DFT results

MACE-MPA-0 (machine-learned potential) gives a neutral Si interstitial in orthorhombic BaSi2 in Pnma (24-atom cell, Ba-rich) an E$_{f}$ of 1.71 eV.
DFT-PBE predicts that the (100) surface of ZrAgZnC2 in I-4m2 (6.1 Å film) has a mean nearest-neighbour (NN) spacing of 2.030 Å, a slab thickness between the outermost nuclei of 4.516 Å and a minimum nearest-neighbour distance of 1.720 Å.